PET-OMat-S (machine-learned potential) gives Cd3SbCl3 in Pm-3m (remark: without LO-TO splitting) a top zone-centre optical mode of 147 1/cm.
MACE-MPA-0 (machine-learned potential) predicts that NdCuIn3 in I4mm (remark: without LO-TO splitting) has a top zone-centre optical mode of 217 1/cm.